{"compound": "NaMn₂InTe₄", "space_group": "#121", "system": "+4.5% uniaxial strain along [110]", "method": "DFT-PBE", "magnetic moment [μB per atom]": 0.00}